First-principles data

r2SCAN run on MgAgCaSr (Cm) finished: vL (polycrystal) = 3.280 km s⁻¹, polycrystalline transverse sound velocity = 1.559 km s⁻¹, elastic-constant Debye temperature TD = 163.9 K